Compound & System & Functional & Remark & O 1s binding energy shift in the initial-state approximation, relative to the O mean in the pristine film [eV] & Initial-state contribution to the O 1s binding energy shift, referenced to the same atom with no defect present [eV] \\
\hline
amorphous InGaZnO₄ & O atom (bonded to 1 Ga and 2 Zn; 2.77 Å from the defect) at an O vacancy holding one H (charge +1; as H on metal; the missing O was bonded to 1 Ga and 2 Zn; nearest metals Zn at 1.8 Å, Zn at 2.6 Å, Ga at 3.5 Å, Zn at 3.6 Å and Zn at 3.6 Å) & r2SCAN meta-GGA & not checked against measurements; a learned potential made the glass; includes a lasting rearrangement of the glass; without the cell's charged background, about 0.2 eV higher per unit of positive charge; with the core hole its sign may differ & -0.42 & -0.04 \\